Calculations on C15H16O2S2 (space group #2) with r²SCAN+rVV10 yield a mean Bader charge (C) of 0.09 e, a mean Bader charge (H) of 0.05 e, a mean Bader charge (O) of -1.16 e and a mean Bader charge (S) of 0.09 e. With r²SCAN+U, we obtain for LiBaVF6 (space group #5) a mean Bader charge (Li) of 0.92 e, a mean Bader charge (Ba) of 1.77 e, a mean Bader charge (V) of 2.12 e and a mean Bader charge (F) of -0.80 e. With r²SCAN+U, we obtain for NiTiMoO6 (space group #102) a mean Bader charge (Ni) of 1.41 e, a mean Bader charge (Ti) of 2.42 e, a mean Bader charge (Mo) of 2.96 e and a mean Bader charge (O) of -1.13 e. With r2SCAN, we obtain for RbBa2PtO4 (space group #139) a mean Bader charge (Rb) of 0.79 e, a mean Bader charge (Ba) of 1.56 e, a mean Bader charge (Pt) of 0.96 e and a mean Bader charge (O) of -1.22 e.